DFT results

formula	symmetry	case	experimental value	method	remark	result
ZrSiCSn	P3m1, No. 156	-	-	SCAN+rVV10	-	computed E_g 0.0 eV
SrIn4AgPd2	Immm	-	-	r²SCAN	-	atomic volume 22 Å³ per atom
Zn3CdMgSe5	Imm2, No. 44	-	-	r²SCAN	-	directional harmonic mean hole mass ⟨1/m_h*⟩⁻¹ 0.357 m₀
Au2RbCsCl2F4	Cm, No. 8	-	-	HSE06	-	computed E_g 2.7 eV
In3Pd2	P-3m1, No. 164	-2.4% biaxial strain in the (0001) plane, other dimensions held	-	TM	-	DOS near E_F (about ±0.2 eV) 0.269 states/eV per atom
Cu2SrBaP2	P-3m1, No. 164	-	-	r²SCAN	without LO-TO splitting	highest phonon wavenumber at q = 0 (without LO–TO splitting) 244 cm^-1
ScRhZnAu	Pmmm	-	-	PBEsol	without LO-TO splitting	highest phonon wavenumber at q = 0 (without LO–TO splitting) 254 cm^-1
Y3SbAsSe	C2, No. 5	-	-	HSE06	-	atomic volume 26 Å³ per atom
Zr2AlC MAX phase	P63/mmc	-	-	LDA	-	atomic volume 17 Å³ per atom
rock-salt MgSe	Fm-3m	+3% biaxial strain in the (110) plane	unstrained MgSe (zincblende, F-43m): band gap 4.0 eV	PBEsol	-	computed direct band gap 2.007 eV
YCa2S3	P-3m1, No. 164	-	-	mBEEF	-	E_form -2.3 eV atom⁻¹
hcp Mg	P63/mmc	-3.6% uniaxial strain along [11-20], other dimensions held	-	HSE06	-	DOS near E_F (about ±0.2 eV) 0.356 states/eV per atom; avg. Fermi velocity v_F 10.27 10⁵ m/s